Sc3VRu4 (space group P4/mmm), La substituting for Sc (14-fold site), 1 in 12 by DFT-HSE06 => density of states within about 0.4 eV of the Fermi level 0.329 states/eV per atom
Cu3BiS4 (space group #121), Co substitutional on Cu (site 1 of 2), doped with 16.7% cobalt by HSE03 => density of states within about 0.4 eV of the Fermi level 0.352 states/eV per atom
Ge2Si5C (space group #38), neutral O in an interstitial position, supercell of 32 atoms by DFT (LDA) => density of states within about 0.4 eV of the Fermi level 0.093 states/eV per atom
Ta2V3W (space group #166), neutral vanadium on the W site, supercell of 24 atoms by mBEEF => density of states within about 0.4 eV of the Fermi level 0.965 states/eV per atom
La2Sc2Ge2N (space group #139) by optB88-vdW (remark: doubtful: the average over energy may be far from the value at the Fermi level itself, and can even change the other way) => density of states within about 0.4 eV of the Fermi level 0.670 states/eV per atom
Hf5TiN6 (space group #155), neutral B in an interstitial position, supercell of 48 atoms by r2SCAN+SOC => density of states within about 0.4 eV of the Fermi level 0.270 states/eV per atom
Pd5Sn (space group R32), Li substituting for Pd (next to 10 Pd and 2 Sn), 1 in 20 by r2SCAN+SOC => density of states within about 0.4 eV of the Fermi level 0.618 states/eV per atom
CaMnIrGe2 (space group #119) by DFT-PBEsol => density of states within about 0.4 eV of the Fermi level 0.450 states/eV per atom, spin polarisation near the Fermi level -21.57 %, shear modulus (Hill average) 59.68 GPa, Young's modulus (Hill average) 152.6 GPa, elastic constant C11 187.5 GPa, elastic constant C12 74.02 GPa
Cr2TiW2N5 (space group #156) by DFT-HSE06 => density of states within about 0.4 eV of the Fermi level 0.499 states/eV per atom
V3Cr3Mn2 (space group #47) by HSEsol => density of states within about 0.4 eV of the Fermi level 0.423 states/eV per atom
PtNi2Cu4 (space group #160), Fe substitutional on Ni (site 1 of 2), doped with 12.5% iron by DFT-r2SCAN => density of states within about 0.4 eV of the Fermi level 0.612 states/eV per atom, largest spin moment on one atom 3.172 μB
Ti3TaAl2N2 (space group #156), O substitutional on N (next to 3 Ta and 3 Ti), 1/8 substitution by DFT-HSE06 => density of states within about 0.4 eV of the Fermi level 0.350 states/eV per atom
FeRh2In (space group #225) by r2SCAN+rVV10 => density of states within about 0.4 eV of the Fermi level 0.754 states/eV per atom, spin polarisation near the Fermi level -58.73 %, largest spin moment on one atom 3.508 μB
Ti4In9Hg (space group #6), middle pair by optPBE-vdW (remark: doubtful: the average over energy may be far from the value at the Fermi level itself, and can even change the other way) => density of states within about 0.4 eV of the Fermi level 0.736 states/eV per atom
Ru2Rh3CoAl6 (space group #139), neutral Rh vacancy (8-fold site), supercell of 24 atoms by DFT-PBEsol => density of states within about 0.4 eV of the Fermi level 0.346 states/eV per atom
H-phase Ti2AlC, Se substitutional on C, 1/8 substitution by AM05 => density of states within about 0.4 eV of the Fermi level 0.455 states/eV per atom
Ge10Si5C (space group #1), neutral Si vacancy (site 1 of 5), supercell of 32 atoms by rev-vdW-DF2 => density of states within about 0.4 eV of the Fermi level 0.121 states/eV per atom
Ti6Rh7Al16 (space group #225), neutral Al on the Rh site (site 1 of 2), supercell of 29 atoms by DFT-HSE06 => density of states within about 0.4 eV of the Fermi level 0.229 states/eV per atom
In4GaAlSb6 (space group #5) by DFT-PBEsol => density of states within about 0.4 eV of the Fermi level 0.410 states/eV per atom
VSn3S4Te4 (space group #156) by rVV10 => density of states within about 0.4 eV of the Fermi level 0.537 states/eV per atom, spin polarisation near the Fermi level 26.23 %, largest spin moment on one atom 1.387 μB
Ag2CuGa2 (space group I4mm) by DFT-r2SCAN => density of states within about 0.4 eV of the Fermi level 0.303 states/eV per atom
Hf5Te4 (space group I4/m), Ca substituting for Hf (13-fold site), 1 in 15 by DFT-r2SCAN => density of states within about 0.4 eV of the Fermi level 0.590 states/eV per atom
Sc2HfTiIr3 (space group #8) by rMS-RPBEl => density of states within about 0.4 eV of the Fermi level 0.402 states/eV per atom
BaCuNiP4 (space group #119) by DFT-HSE06 => density of states within about 0.4 eV of the Fermi level 0.160 states/eV per atom